BaLa2O2 (I4/mmm), (100) surface, 8.3 Å film; r²SCAN; surface energy: 0.6 J/m2
Mn2As2O7 (C2/m, No. 12), (110) surface, 5.2 Å thick film; GGA-PBEsol (remark: not the ground state; doubtful: the result may have an error that comes from the set-up or the analysis); maximum local spin moment: 4.173 μB
NbSe2IBr (P-1, No. 2), 2D sheet, 4-layer; HSE12s; theoretical E_gap: 1.8 eV
Y2GeMoO8 (I-4), Si substituting for Ge, 1 in 4; DFT-LDA (remark: doubtful: it includes the strain energy of another functional's geometry); substitution energy: -3.3 eV